DFT results

1. Si₀.₅Ge₀.₅(100)-(2×1) with one H on each dimer atom, then O added at 6.5 per nm², recoil ejection of SiHO2 from the surface, kick along the outward normal to the group SiHO2 as a whole with ligands that it shared with its neighbours, which has 1 Si-O, 1 O-Ge and 1 O-Si bonds to the surface and whose Si lies 1.21 Å below the highest atom, 1.22 nm² cell at 0 K, one trajectory after a recoil of 16.16 eV: r2SCAN molecular dynamics magnetic moment within the SiHO2's atomic spheres (at 85.15 fs) 0.33 μB, magnetic moment within the SiHO2's atomic spheres (at 104.65 fs) 0.46 μB